Calculated properties

Calculations on Pt adatom on free-standing 1H-MoS2 monolayer with a MoS_3 vacancy cut from the upper face, one Mo removed with three of its S neighbours (as adsorbed, bottom-side approach) with r²SCAN+rVV10 yield a Bader charge of Pt of -0.05 e, a Hirshfeld moment of Pt of 0.00 μB, a net spin moment of 0 μB, a shortest Pt-S distance of 2.26 Å and a shortest Pt-Mo distance of 2.69 Å.